Simulation summary

loss of F⁻ from WF$_{5}$Cl on gas-phase electron attachment to leave neutral WF$_{4}$Cl
functional: ωB97M-V//ωB97X-D3(BJ)
remark: not checked against measurements
thermochemical threshold at 0 K: 1.19 eV

gas-phase dissociative ionization e⁻ + ZnMe2(thf) → ZnMe(thf)⁺ + CH3 + 2 e⁻, thf: tetrahydrofuran
functional: PBE0-D3(BJ)//ωB97X-D3(BJ)
remark: not checked against measurements
thermochemical threshold at 0 K: 8.00 eV